{"compound": "h-boron nitride", "system": "C on the N site neighboring C on the N site, at the measured lattice, charge -1, spin 1/2, about C2v symmetry, nucleus: B with 3 N at 1.43 to 1.46 Å, 2.91 Å from the atom with the most spin, mean of 2 alike", "method": "HSE06", "remark": "in a test radical the isotropic part was over 25% off the all-electron value", "¹¹B isotropic HFCC [MHz]": -1.47, "axial part b of the boron-11 hyperfine tensor (where A∥ = a + 2b) [MHz]": 0.41}